{"formula": "Ba3SrBiSb", "sg": "Imm2", "case": "1 + 1 superlattice", "xc": "PBE", "average bond length from Sb to its 9 closest atoms [Å]": 3.703}